Calculated properties

According to r²SCAN+SOC, a sheet of Hf3S4Te2 (C2/m) (2 layers) has a near-Fermi-level density of states (DOS, window half-width ≈ 0.2 eV) of 0.108 states/eV per atom.

At the rVV10 level, monoclinic Bi2In2Sb2Te9 (C2/m) shows a B0 of 34 GPa.

According to HISS, a sheet of CoS2O6F2 (P-3) (1 layer) has an E_vac − E_VBM of 9.1 eV.

According to MACE-MPA-0 (machine-learned potential), tetragonal Hf4NbN4 (I4/m) has a B0 of 248 GPa.